Calculated properties

At the DD-RSH-CAM level, the point defect K_Al in zinc blende AlAs shows a shortest K–As separation, defect charge +1 of 2.95 Å, a K dopant offset from the lattice site at q = +1 of 1.21 Å, a shortest K–As separation, defect charge 0 of 2.91 Å, a K dopant offset from the lattice site at q = 0 of 1.24 Å, a shortest K–As separation, defect charge -1 of 2.81 Å and a K dopant offset from the lattice site at q = -1 of 1.08 Å.